Computed values

Sc12Co6Pt [Im-3]; DFT (r2SCAN); net spin moment: 0.02 μB/atom
Sc3Zr3IrTe2 [P-62m]; DFT (r2SCAN); net spin moment: 0.08 μB/atom
tetragonal ZrFeAl5 [P4/mmm, no. 123]; DFT (r2SCAN); net spin moment: 0.00 μB/atom
Co24Ni5 [I-43m]; DFT (r2SCAN); net spin moment: 1.62 μB/atom
tetragonal NbNiGe [I4/mmm, no. 139]; DFT (r2SCAN); net spin moment: 0.00 μB/atom
Ti2FeAl [P4/mmm]; DFT (r2SCAN); net spin moment: 0.10 μB/atom
K2SrCu(NO2)6 [Fmmm]; DFT (r2SCAN); net spin moment: 0.00 μB/atom
monoclinic Na2RuNbO6 [P21/c, no. 14]; DFT (r2SCAN); net spin moment: 0.00 μB/atom